Simulation summary

## orthorhombic CuAg₃V₄O₁₂ in Immm
mBEEF results
remark: doubtful: the average over energy may be far from the value at the Fermi level itself, and can even change the other way
D(E) averaged from about 0.4 eV below to about 0.4 eV above EF: 0.336 states/eV per atom

## monoclinic V₂S₅ in P2₁/m, +1% uniaxial strain along [010]
r²SCAN+D3(BJ) results
D(E) averaged from about 0.4 eV below to about 0.4 eV above EF: 0.186 states/eV per atom